First-principles data

* orthorhombic CaF6U (Amm2, no. 38): r2SCAN+U formation energy -4.05 eV per atom
* orthorhombic ClHMgS (Pmn2_1, no. 31): r2SCAN formation energy -1.30 eV per atom
* tetragonal InReZr2 (P4/mmm, no. 123): r2SCAN formation energy -0.28 eV per atom
* trigonal Co2CuNaO4 (P-3m1, no. 164): r2SCAN+U formation energy -1.29 eV per atom
* rhombohedral In4KNa3O8 (R-3m, no. 166): r2SCAN formation energy -1.82 eV per atom
* tetragonal Ge2LaOs2 (I4/mmm, no. 139): r2SCAN formation energy -0.47 eV per atom
* La2O2Te (I4/mmm): r2SCAN formation energy -3.31 eV per atom
* tetragonal CoO4SmSr (I4mm, no. 107): r2SCAN formation energy -2.71 eV per atom
* K6Au3S2 (Immm): r2SCAN formation energy -0.81 eV per atom
* orthorhombic ClSSc (Pmmn, no. 59): r2SCAN+D4 formation energy -2.35 eV per atom
* hexagonal KNi3Sn5 (P6/mmm, no. 191): r2SCAN formation energy -0.19 eV per atom
* CaMg2N2 (P-3m1): HSE06 formation energy -0.82 eV per atom
* orthorhombic HfI2Se (Pnma, no. 62): r2SCAN+rVV10 formation energy -1.20 eV per atom
* HfSe2 (R3m), no spin: r2SCAN+rVV10 formation energy -1.35 eV per atom
* rhombohedral AsNaP2S6 (R3, no. 146): r2SCAN formation energy -0.45 eV per atom
* hexagonal C3CaGa (P6/mmm, no. 191): r2SCAN formation energy -0.29 eV per atom
* orthorhombic O2Se (Ama2, no. 40): r2SCAN+rVV10 formation energy -0.75 eV per atom; vs experimental value: O2Se (P42/mbc): formation enthalpy = -230 kJ/mol, or -0.795 eV/atom (298 K)
* rhombohedral As2Ba3O2Zn2 (R-3m, no. 166): r2SCAN formation energy -1.72 eV per atom
* cubic La3PSe3 (Pm-3m, no. 221): r2SCAN+rVV10 formation energy -2.06 eV per atom
* Li2TiMoSi4 (P4/mmm): r2SCAN formation energy -0.29 eV per atom
* rhombohedral Br3GaPb (R3c, no. 161): r2SCAN formation energy -0.82 eV per atom
* tetragonal GePoTi (P4/nmm, no. 129): r2SCAN+rVV10 formation energy -0.49 eV per atom
* c-Na3PS4: PBEsol formation energy -0.90 eV per atom
* hexagonal Ge3HfO9Rb2 (P6_3/m, no. 176): r2SCAN formation energy -2.33 eV per atom
* monoclinic Br4SeW (Cc, no. 9): r2SCAN+rVV10 formation energy -0.51 eV per atom
* Mg4Zn3 (P6/mmm): r2SCAN formation energy -0.07 eV per atom
* monoclinic FeP4 (P2_1/c, no. 14): r2SCAN formation energy -0.29 eV per atom
* orthorhombic CdKP (Pnma, no. 62): HSE06+D3 formation energy -0.45 eV per atom
* tetragonal As3Cd4Cs (P4/mmm, no. 123): r2SCAN formation energy -0.37 eV per atom
* trigonal BrCd2Cl4Li (P-3m1, no. 164): r2SCAN+D4 formation energy -1.51 eV per atom
* monoclinic F6Pb2Sn (P2_1/m, no. 11): r2SCAN+rVV10 formation energy -2.52 eV per atom
* cubic F6LuNa3 (Ia-3, no. 206): r2SCAN formation energy -3.52 eV per atom